DFT results

Calculations on Br at a vacancy trap site in Ru in No. 194 (Br coordinated by 12 Ru) with RPBE on rescaled r²SCAN geometries (remark: not checked against measurements; the small cell strains the interstitial, raising its energy) yield an interstitial Br–vacancy binding energy without zero-point correction (positive = attractive) of 7.82 eV and a Br–vacancy binding energy (relative to interstitial Br, positive for attraction, with r2SCAN ZPE correction) of 7.86 eV.